hybrid DFT (HSE06) gives As on Si's site next to Zr on Si's site in alpha-quartz SiO2 [P3221] (charge 0, spin 1/2, about C1 symmetry, nucleus: As with 4 O at 1.72 to 1.86 Å, part of the defect and with the most spin) (remark: this charge is never the stable one; the isotropic part lacks core polarization; in a test radical the isotropic part was over 25% off the all-electron value) a principal HFCC A(⁷⁵As), smallest in magnitude of 3890 MHz, a ⁷⁵As A-tensor principal value (second largest in magnitude) of 3928 MHz and a ⁷⁵As hyperfine principal component A$_{zz}$ (largest in magnitude) of 4226 MHz. hybrid DFT (HSE06) gives a gallium vacancy defect adjacent to boron incorporated on the gallium sublattice (Vac$_{\mathrm{Ga}}$–B$_{\mathrm{Ga}}$) in zinc-blende GaAs [F$\bar{4}$3m] (charge -1, spin 1, about Cs symmetry, nucleus: As with 1 B at 2.16 Å and 3 Ga at 2.49 Å, 3.56 Å from the atom with the most spin) (remark: the isotropic part lacks core polarization; in a test radical the isotropic part was over 25% off the all-electron value) a principal HFCC A(⁷⁵As), smallest in magnitude of 11.5 MHz, a ⁷⁵As A-tensor principal value (second largest in magnitude) of 12.5 MHz and a ⁷⁵As hyperfine principal component A$_{zz}$ (largest in magnitude) of 29.8 MHz. hybrid DFT (HSE06) gives a substitutional sulfur impurity adjacent to a substitutional arsenic impurity (S$_{\mathrm{Si}}$–As$_{\mathrm{Si}}$) in c-Si (charge 0, spin 1/2, about Cs symmetry, nucleus: As with 3 Si at 2.37 Å, part of the defect, 4.01 Å from the atom with the most spin) (remark: the cell is far too small for this state; rough, as it's sensitive to the k-mesh; the isotropic part lacks core polarization; in a test radical the isotropic part was over 25% off the all-electron value) a principal HFCC A(⁷⁵As), smallest in magnitude of 115 MHz, a ⁷⁵As A-tensor principal value (second largest in magnitude) of 115 MHz and a ⁷⁵As hyperfine principal component A$_{zz}$ (largest in magnitude) of 117 MHz.